First-principles data

At the r2SCAN level, Ga1 Mo1 in No. 62 shows a mean atomic volume of 15.2 Å³ per atom.

At the M06-HF level, wolframite-type scandium tantalate (-1.2% [010] uniaxial strain) shows a calculated VBM–CBM gap of 12.84 eV.

At the LDA level, Hf3MnPd12 in P4/mmm (+4.5% shear strain between [001] and [110]) shows a net magnetic moment μ of 0.27 μB/atom.

At the rev-vdW-DF2 level, Ga1 Se2 Ta2 in No. 166 shows a D(E) averaged from about 0.2 eV below to about 0.2 eV above EF of 0.451 states/eV per atom.

According to RPA@r²SCAN, B3 La2 V2 in No. 12 has an enthalpy of formation of -0.04 eV atom⁻¹.

At the HSE06 level, Cd5 Hg1 S1 Se5 in No. 156 shows a calculated minimum direct energy gap of 1.198 eV and a median optical transition energy of 5.559 eV.

According to HSE06, B6 Nb1 Sc2 in No. 191 (+5.4% [11-20]/[1-100] shear strain) has a calculated VBM–CBM gap of 0.00 eV.

According to MS-PBEl, Ag2 Cd1 S1 Si1 Te3 in No. 8 has a mean atomic volume of 29.1 Å³ per atom.

According to PBEsol, K1 Li3 O12 Ta4 in No. 204 has an a of 7.609 Å, a density of 7.355 g/cm^3 and a mean distance to the closest neighbouring atom of 2.043 Å.

At the PBEsol level, boron oxide-I (under uniaxial strain of +3% in the [0001] direction, other dimensions fixed) shows an electron band mass of 1.58 m0.

At the EV93 level, Ag3 Rb1 S2 in No. 12 shows an electron band mass of 0.29 m0.

According to rev-vdW-DF2, Mo2 Nb1 O8 in No. 164 has a D(E) averaged from about 0.4 eV below to about 0.4 eV above EF of 0.285 states/eV per atom.